At the rSCAN level, Nb<sub>2</sub>NiCo<sub>3</sub> in P6<sub>3</sub>/mmc shows an average DOS within approximately ±0.4 eV of the Fermi level of 1.417 states/eV per atom.